formula	space group	system	method	energy relative to the unstrained cell [meV/atom]	mean in-plane stress, positive in tension [GPa]
Al2NP	R3m	+2% biaxial strain in the (11-20) plane	DFT (LDA)	8.934	4.630